| crystal | symmetry | method | result |
|---|---|---|---|
| tetragonal PaCeAsN<sub>2</sub> | I4mm | r2SCAN | occupation n_5d per Ce atom 1.7; centre of gravity of the occupied Ce 5d states with respect to the top of the valence band -3.35 eV; occupation n_4f per Ce atom 1.0; centre of gravity of the occupied Ce 4f states with respect to the top of the valence band -1.67 eV; occupation n_6d per Pa atom 2.0; centre of gravity of the occupied Pa 6d states with respect to the top of the valence band -3.71 eV |
| rhombohedral YAg<sub>2</sub>NaCl<sub>6</sub> | R3 | r²SCAN+rVV10 | volume 24.7 Å3/atom |
| tetragonal CuPt<sub>5</sub>P | P4/mmm | r2SCAN | bulk modulus B 235 GPa |
| orthorhombic CH<sub>2</sub>ClI | Pna2<sub>1</sub> | r²SCAN+rVV10 | mean atoms-in-molecules (AIM) basin volume for C 10.0 Å³; mean atoms-in-molecules (AIM) basin volume for H 5.4 Å³; mean atoms-in-molecules (AIM) basin volume for I 47.2 Å³; mean atoms-in-molecules (AIM) basin volume for Cl 28.1 Å³ |
| La2Ni3PdGa4 | P-4m2 | r2SCAN | Bader partial charge averaged over La sites 1.53 e; Bader partial charge averaged over Ni sites -0.63 e; Bader partial charge averaged over Pd sites -0.83 e; Bader partial charge averaged over Ga sites -0.09 e |
| trigonal RhLiCsF<sub>6</sub> | P312 | r2SCAN | Li NQCC (absolute value) 0.057 MHz; maximum lithium nuclear quadrupole resonance (NQR) frequency 0.029 MHz; zz component of the Rh electric-field-gradient tensor in its principal axis system -25.6 ×10²¹ V/m²; EFG asymmetry (Rh) 0.14; zz component of the F electric-field-gradient tensor in its principal axis system 17.3 ×10²¹ V/m²; EFG asymmetry (F) 0.13 |
| tetragonal PtNi<sub>2</sub>Ta<sub>2</sub> | P4/mbm | r2SCAN | Ni NQCC (absolute value) 22.9 MHz; maximum nickel nuclear quadrupole resonance (NQR) frequency 11.5 MHz |
| monoclinic Ag<sub>2</sub>RbF<sub>4</sub> | C2/c | r2SCAN | Bader partial charge averaged over Rb sites 0.91 e; Bader partial charge averaged over Ag sites 0.97 e; Bader partial charge averaged over F sites -0.71 e |
| monoclinic Ni<sub>6</sub>CoZr<sub>2</sub> | C2/m | r2SCAN | resistivity × MFP, worst axis 15.1 ×10⁻¹⁶ Ω m²; current spin polarization 9 % |
| Sc3GeC | Cmcm | r2SCAN | volume 17.6 Å3/atom |
| orthorhombic CoCeO<sub>3</sub> | Cmcm | r²SCAN+U | first-neighbor distance r(Co–O) 2.00 Å; first-neighbor distance r(Ce–O) 2.28 Å |
| tetragonal AgCu<sub>3</sub> | P4/nmm | r2SCAN | DOS(E<sub>F</sub>) 0.29 per eV per atom |